Q: What does GGA-PBEsol give for the point defect V$_{\mathrm{Ru}}^{0}$ in RuFeP$_{4}$ (P2/m) (24-atom cell, from the pure elements)?
A: The formation enthalpy is 4.00 eV.

Q: What does WC give for a neutral Au-on-In antisite in HfAu6In (C2/m) (32-atom cell, from the pure elements) (remark: doubtful: it includes the strain energy of another functional's geometry)?
A: The formation enthalpy is 0.63 eV.

Task: estimate the r²SCAN result for the point defect V$_{\mathrm{C}}^{0}$ (next to 3 Hf and 3 Nb) in Hf$_{2}$TaNb$_{3}$C$_{6}$ (P-3m1) (48-atom cell, from the pure elements) (remark: doubtful).
Answer: formation enthalpy 1.12 eV

Q: What does HSE06+D3(BJ) give for the point defect V$_{\mathrm{Te}}^{0}$ (site 4 of 4) in Hf$_{2}$NbSe$_{2}$Te$_{4}$ (P3m1) (36-atom cell, from the pure elements) (remark: doubtful: it includes the strain energy of another functional's geometry)?
A: The formation enthalpy is 3.77 eV.